| Compound | Space group | Case | Theory | Remark | Result |
|---|---|---|---|---|---|
| α-cristobalite SiO₂(101) surface with 4.9 single silanol groups per nm² | - | O atom (in C2H6InO3; bonded to C, O and In) of the adsorbed product of the step O-InMe2* + O3 → O-InMe(OOOMe)* (earlier: InMe3 binds at O-H and loses Me as CH4), adsorption density 0.61 nm⁻² | r²SCAN on r²SCAN+rVV10 geometries | the product may have lower forms | ground-state QTAIM charge of O -0.64 e; Bader atomic charge q(O) in the core-hole final state, hole charge counted -0.38 e; screening electrons gained by the adsorbate with the core hole (Bader count, which overstates charge transfer) 0.11 |
| alpha-Al2O3 | R-3c | Zn on Al's site next to interstitial H, charge 0, atom: O with 3 Al at 1.82 to 1.88 Å and 1 Zn at 2.28 Å, 2.3 Å from the defect | r2SCAN meta-GGA | - | O Bader charge q (ground state) -1.64 e; change in O Bader charge relative to the perfect crystal 0.04 e |
| monoclinic HfO₂ | - | point defect Y_Hf, q = -1 | r2SCAN meta-GGA | - | atoms-in-molecules (AIM) charge of one oxygen atom 3.6 Å from the defect's center -1.30 e; atoms-in-molecules (AIM) charge of one oxygen atom 4.6 Å from the defect's center -1.35 e |